According to r2SCAN+U+rVV10 shifted to the HSE06 gap, Fe2InI8 (Cm) has a long-wavelength refractive index of 2.37, a high-frequency dielectric constant of 5.60, a 589 nm refractive index of 2.60, a long-wavelength Δn of 0.201, an optical anisotropy Δn (589 nm) of 0.469 and a lowest photon energy with direct absorption coefficient α_dir ≥ 1 μm⁻¹ of 1.47 eV.
At the r2SCAN shifted to the HSE06 gap level, cubic Li6MgBr2Cl6 (Fm-3m) shows a long-wavelength refractive index of 1.72, a high-frequency dielectric constant of 2.97, a 589 nm refractive index of 1.75, an Abbe number V_d of 48, a lowest photon energy with direct absorption coefficient α_dir ≥ 1 μm⁻¹ of 7.10 eV and a computed onset–gap separation (E_onset − E_gap) of 0.02 eV.